First-principles data

Calculations on α-Mg3N2 with HSE06 hybrid DFT yield a formation energy of -0.78 eV atom⁻¹. In experiments on it, the formation enthalpy is -461.2 kJ/mol (298 K).

Calculations on MnRuBi4 (P2/m) with r2SCAN meta-GGA yield a formation energy of 0.10 eV atom⁻¹.

Calculations on Al4Se3S3 (Cm) with PET-OMat-S+D3(BJ) (machine-learned potential) yield a formation energy of -0.98 eV atom⁻¹.

Calculations on Ti15In6Bi2As (Fmmm) with r2SCAN meta-GGA yield a formation energy of -0.27 eV atom⁻¹.